crystal & space group & case & theory & remark & result \\
\hline
Mg3Cd5Te8 & Pm & As substituting for Te (site 4 of 8), 1 in 16 & r2SCAN+rVV10 & - & theoretical largest eigenvalue gap in the neighborhood of the Fermi level 1.584 eV; theoretical occupied-unoccupied gap 0.000 eV \\
(11-20)-oriented Y2PtTe surface & R3m, rhombohedral & 6.2 Å thick & DFT (PBEsol) & - & γ_surf 1.11 J/m² \\
Mn4Co3 & R-3 & Cr substituting for Mn (next to 6 Co and 2 Mn), 1 in 16 & MACE-MPA-0 (machine-learned potential) & - & energy of substitution 0.31 eV \\
AuAl8 & I4/mmm & (001) surface, 6.0 Å film & HSE03 & doubtful & near-Fermi-level density of states (DOS, window half-width ≈ 0.2 eV) 0.289 states/eV per atom \\